GaTeBr3Cl4 in P213, #198
functional: r2SCAN+D4
NQR transition frequency ν(⁷⁹Br): 238.4 MHz